First-principles data

DFT-r2SCAN run on NaGe₃P₃ in Pmc2₁ finished: formation energy per atom = -0.2 eV per atom
r²SCAN+rVV10 run on MgIn₂GeN₄ in I-42m finished: formation energy per atom = -0.4 eV per atom
DFT-r2SCAN run on NbV₂C₂ in R-3m finished: formation energy per atom = -0.6 eV per atom
DFT-r2SCAN run on K2SrCdP2 in Pmc21 finished: formation energy per atom = -0.7 eV per atom
DFT-r2SCAN run on CsAsF4 in P21 finished: formation energy per atom = -2.6 eV per atom
optB86b-vdW run on PmHCl2 in R3m finished: formation energy per atom = -2.0 eV per atom
DFT-r2SCAN run on Cs6GaSb3 in P21/m finished: formation energy per atom = -0.6 eV per atom
r²SCAN+rVV10 run on Ti₂FeSi₂ in C2/m finished: formation energy per atom = -0.7 eV per atom